Within WC, Y3IrZn2 (P4/mmm) is found to have a density of states within about 0.2 eV of the Fermi level of 0.677 states/eV per atom.

Within HISS, triclinic ordered Zn1.5Cd0.5InPN4 (P1, no. 1) (remark: doubtful: it includes the strain energy of another functional's geometry) is found to have an energy of mixing from Zn2InPN4 and Cd2InPN4 in the Pmn21 structure of 13.20 meV/atom.

rhombohedral BaMg2As2O8 (R-3, no. 148) (at a pressure of 3 GPa) was studied in r2SCAN meta-GGA, where its volume equals 12.4 Å³/atom.

Within r2SCAN meta-GGA, half-Heusler TaRhSn (+4.5% biaxial strain in (001), no Poisson relaxation) is found to have a mean distance to the nearest neighbour of 2.749 Å, a shortest distance from Rh to its first shell of neighbours of 2.749 Å and a longest distance from Rh to its first shell of neighbours of 2.749 Å.